DFT results

| formula | symmetry | method | result |
|---|---|---|---|
| Sn3SSe2 | C2/m | PET-OMat-S (machine-learned potential) | bulk modulus B0 50 GPa |
| monoclinic LaZnHfAs3 | P21/m | HSE03 | calculated energy gap 0.00 eV |